Compound	Functional	Remark	Result
CH4 adsorbed on Co(0001)	rev-vdW-DF2	-	C-H bond length within the adsorbate 1.10 Å
surface-bound CH₃C(CH₂)NCHC on silicon-terminated CoSi₂(111)	rev-vdW-DF2	-	C-H bond length within the adsorbate 1.17 Å
adsorbed SiF₃CH₃ on Si-terminated C54-TiSi₂(111)	rev-vdW-DF2	-	C-H bond length within the adsorbate 1.10 Å; C-Si bond length within the adsorbate 1.83 Å; Si-F bond length within the adsorbate 1.59 Å
Mo(CH2CHCH2)Cp(CO)2 adsorbed on Mo(111)	rev-vdW-DF2	some starts fell apart, so it may be short-lived	C-H bond length within the adsorbate 1.18 Å; longest C-O bond length within the adsorbate 1.39 Å